TASK on r2SCAN+rVV10 geometries predicts that a wurtzite-phase AlN(0001) film with top and bottom NbN(110) electrodes shorted together (MFM stack with abrupt interfaces, single-domain FE of 8 cation layers, rock-salt-phase NbN strained to the FE lattice) (remark: the same calculation in r2SCAN+rVV10 missed its lab check; includes any change in the interface's bonding) has a change in electron Schottky barrier height on polarization reversal (P away from minus toward the electrode) of 0.83 eV.